First-principles data

GW (G₀W₀@r²SCAN) predicts that SbAlCl6 (space group C2/m, #12) has a theoretical minimum direct energy gap of 6.137 eV.